First-principles data

Task: estimate the LDA result for α-Si₃N₄ (+2.4% biaxial strain in the (0001) plane).
Answer: electron effective mass 0.74 m_e
Measurements on Si3N4 (amorphous) find an electron mass of 0.5 m_e (film, approximate value).

Task: estimate the SevenNet-l3i5 (machine-learned potential) result for the nickel indium silicide Ni₄InSi (space group P-6m2).
Answer: bulk modulus B 159 GPa

Task: estimate the r2SCAN result for the tungsten molybdenum oxide WMoO₆ (space group Imma) (at 4.5 GPa) (remark: doubtful: two programs disagree under PBEsol).
Answer: shortest Mo nearest-neighbour distance 1.722 Å

Q: What does HSE06@PBE give for CdZnSeTe (space group P3m1) (-0.8% uniaxial strain along [11-20])?
A: The calculated bandgap is 1.5 eV.